DFT results

Compound  Case  Functional  Remark  Result
a free-standing (110) film of 5 cation layers cut from polar orthorhombic (Pmn21) HfO2  indexed on a 3.4 × 5.1 × 3.8 Å cell, at +1.5% biaxial strain, bare  one-shot HSE06 on r2SCAN+rVV10 orbitals and geometries  not checked against measurements; the k-mesh can miss a band edge  ionisation energy I (mean of top and bottom faces) 7.89 eV; electron affinity E_vac − EC (avg. of both sides) 2.60 eV; calculated bandgap (counting any surface states) 5.29 eV
freestanding ZrO₂ membrane with (001) faces and 2 cation layers, derived from the polar oIII polymorph (Pca2_1)  polar axis [001], no adsorbates, faces labeled by the initial (as-cut) polarization direction  HSE06 on r2SCAN+rVV10 geometries  not checked against measurements; the film left that phase as it relaxed, and what it became depends on the search; the k-mesh can miss a band edge  ionization potential of the positively poled surface 8.19 eV; ionisation energy at the polarisation's negative face 8.19 eV; χ (P⁺ surface) 2.69 eV; EA of the negatively polarized surface 2.69 eV; calculated bandgap (counting any surface states) 5.51 eV
freestanding Hf₀.₅Zr₀.₅O₂ membrane with (010) faces and 6 cation layers, derived from the polar oIII polymorph (Pca2_1)  polarization along c, alternating Hf/Zr cation planes, 2×1 cell, bare surfaces  HSE06 on r2SCAN+rVV10 geometries  this method missed its lab check; the k-mesh can miss a band edge  bulk-referenced ionization potential (average of the two surfaces) 9.18 eV